Computed values

Calculations on CdC10N2H8Br2 [Cmmm] with r2SCAN+rVV10 yield an enthalpy of formation of -0.14 eV atom⁻¹. With r2SCAN+rVV10, we obtain for Br6K2MgSr [P21/c] an enthalpy of formation of -2.02 eV atom⁻¹. With r2SCAN, we obtain for AgLaPt [Cmcm] an enthalpy of formation of -0.81 eV atom⁻¹. With r2SCAN, we obtain for Co3La8Rh2 [C2/m] an enthalpy of formation of -0.21 eV atom⁻¹. Calculations on O2Sc2Sn [I4/mmm] with r2SCAN yield an enthalpy of formation of -2.68 eV atom⁻¹. With r2SCAN+U, we obtain for Cl2CoCu3H6O6 [C2/m] an enthalpy of formation of -1.04 eV atom⁻¹. Calculations on Rb3Ag2PuCl9 [C2/m] with r2SCAN+rVV10 yield an enthalpy of formation of -1.84 eV atom⁻¹. With r2SCAN, we obtain for GaHf3Mn2 [P4/mmm] an enthalpy of formation of -0.19 eV atom⁻¹. With r2SCAN, we obtain for InZn15 [P-6m2] an enthalpy of formation of 0.04 eV atom⁻¹. With r2SCAN, we obtain for GaN2Sc4Si [P-6m2] an enthalpy of formation of -1.35 eV atom⁻¹. With r2SCAN+rVV10, we obtain for KAgZnS2 [Cmme] an enthalpy of formation of -0.85 eV atom⁻¹. With r2SCAN+rVV10, we obtain for C11H10N2O [Cc] an enthalpy of formation of -0.02 eV atom⁻¹.